First-principles data

Ba2Si (dibarium silicide) (#62), (010) surface, slab thickness = 13.2 Å; r2SCAN; surface energy 0.53 J/m²
TiSiO4 (titanium orthosilicate) (#113), (001) surface, slab thickness = 17.1 Å; MACE-MPA-0+D3(BJ) (machine-learned potential); surface energy 2.39 J/m²
Cu2CdSiS4 (I-42m), (100) surface, 13.5 Å film; PBEsol; surface energy 0.89 J/m²
TaO2 (tantalum dioxide) (#88), (110) surface, slab thickness = 6.8 Å; SG4 (remark: doubtful: it includes the strain energy of another functional's geometry); surface energy 0.87 J/m²
TaPt2Se3Te3 (Cm), (010) surface, 7.7 Å film; r2SCAN; surface energy 0.48 J/m²
La2Ni2In (P4/mbm), (100) surface, 7.5 Å film; r2SCAN; surface energy 1.11 J/m²
(001) CuAg4 surface (#15), slab thickness = 6.9 Å; PET-OMat-S (machine-learned potential); surface energy 0.77 J/m²
(11-20) ZnLa3N surface (#167), slab thickness = 3.5 Å; SevenNet-l3i5 (machine-learned potential); surface energy 0.63 J/m²
KBiSTe (R3m), (11-20) surface, 8.6 Å film; PET-OMAD-S (machine-learned potential); surface energy 0.30 J/m²
(110) Mn2CrC surface (#63), slab thickness = 12.6 Å; MACE-MPA-0 (machine-learned potential); surface energy 3.11 J/m²
(11-20) In2AuNiPd surface (#156), slab thickness = 8.7 Å; vdW-DF-C09 (remark: doubtful: it includes the strain energy of another functional's geometry); surface energy 1.35 J/m²
(101) CoIrTa4 surface (#124), slab thickness = 5.9 Å; r2SCAN; surface energy 2.87 J/m²
(001) alpha-cesium perrhenate surface, slab thickness = 14.7 Å; BLYP (remark: doubtful: it includes the strain energy of another functional's geometry); surface energy 0.06 J/m²
InGa3AlSb5 (Cm), (010) surface, 4.4 Å film; PET-OMat-S (machine-learned potential); surface energy 0.37 J/m²
(010) Zn2Mg2S3Te surface (#8), slab thickness = 10.0 Å; r2SCAN+rVV10; surface energy 0.52 J/m²
AgCu2 (P3112), (11-20) surface, 8.4 Å film; EAM (force field); surface energy 1.18 J/m²
WPd2 (Immm), (100) surface, 6.9 Å film; EAM (force field); surface energy 2.09 J/m²
(100) In2Au3Pd surface (#12), slab thickness = 17.8 Å; HSE06 (remark: doubtful: it includes the strain energy of another functional's geometry); surface energy 0.99 J/m²
(0001) Mo2TaTi2 surface (#166), slab thickness = 9.2 Å; r2SCAN+SOC; surface energy 2.49 J/m²
(110) Al2FeSc surface (#123), slab thickness = 6.2 Å; r2SCAN+rVV10; surface energy 1.68 J/m²
(001) Ni4PdS8 surface (#216), slab thickness = 9.4 Å; WC (remark: doubtful: it includes the strain energy of another functional's geometry); surface energy 0.49 J/m²
(010) BiAuBaSe3 surface (#11), slab thickness = 8.5 Å; WC (remark: doubtful: it includes the strain energy of another functional's geometry); surface energy 0.52 J/m²
Fe2NiB (Pnma), (010) surface, 9.8 Å film; PBEsol; surface energy 3.11 J/m²
(010) Tl2Li3Br5 surface (#12), slab thickness = 6.3 Å; HISS (remark: doubtful: it includes the strain energy of another functional's geometry); surface energy 0.19 J/m²
(110) BeSr3N2O surface (#123), slab thickness = 7.9 Å; MACE-MPA-0 (machine-learned potential); surface energy 0.55 J/m²
(110) L21 InCu2Gd surface, slab thickness = 4.6 Å; r2SCAN (remark: doubtful: it includes the strain energy of another functional's geometry); surface energy 1.17 J/m²
(100) ZnCaP surface (#12), slab thickness = 9.6 Å; WC (remark: doubtful: it includes the strain energy of another functional's geometry); surface energy 1.04 J/m²
(010) AgAu3Sr2 surface (#8), slab thickness = 9.4 Å; r2SCAN+SOC (remark: doubtful: it includes the strain energy of another functional's geometry); surface energy 0.86 J/m²
(11-20) TaLaSi3 surface (#194), slab thickness = 12.4 Å; optB88-vdW (remark: doubtful: it includes the strain energy of another functional's geometry); surface energy 1.71 J/m²
CdZrF6 (cadmium hexafluorozirconate) (#225), (001) surface, slab thickness = 4.2 Å; r2SCAN+rVV10; surface energy 0.42 J/m²
(010) CuAuRb2Te2 surface (#12), slab thickness = 8.1 Å; revTPSS (remark: doubtful: it includes the strain energy of another functional's geometry); surface energy 0.27 J/m²
(101) NiZr4P surface (#124), slab thickness = 8.1 Å; PBEsol; surface energy 1.91 J/m²